First-principles data

r2SCAN+rVV10 predicts that the (121) surface of tetragonal Tl2CdTe4 [I-4] has a surface energy σ of 0.40 J/m².
r²SCAN gives the (110) surface of tetragonal ZrPb2 [I4/mcm] a surface energy σ of 0.68 J/m².
r²SCAN predicts that the (100) surface of tetragonal MgGa2Te4 [I-4] has a surface energy σ of 0.42 J/m².
r²SCAN predicts that the (010) surface of CaGeI4 [Cmmm] has a surface energy σ of 0.14 J/m².
r2SCAN+rVV10 gives the (010) surface of orthorhombic In6AsP5 [C222] a surface energy σ of 0.99 J/m².
r²SCAN predicts that the (20-21) surface of Zr4InC2 [P63/mmc] has a surface energy σ of 1.95 J/m².
r²SCAN predicts that the (001) surface of monoclinic Ta3Ag [C2/m] has a surface energy σ of 1.10 J/m².
GGA-PBEsol gives the (0001) surface of hexagonal Zr9N10 [P63/mmc] a surface energy σ of 0.41 J/m².
r²SCAN gives the (001) surface of triclinic Hf2Ta4Rh5Ir2Sb7 [P1] (remark: may be polar) a surface energy σ of 1.74 J/m².
r²SCAN gives the (105) surface of tetragonal Sr29La2O32 [I4/mmm] a surface energy σ of 0.91 J/m².
r2SCAN+rVV10 gives the (101) surface of BaNiO2 [Cmcm] (no spin) a surface energy σ of 0.96 J/m².
r²SCAN gives the (33-1) surface of monoclinic ScBO3 [C2/c] a surface energy σ of 0.84 J/m².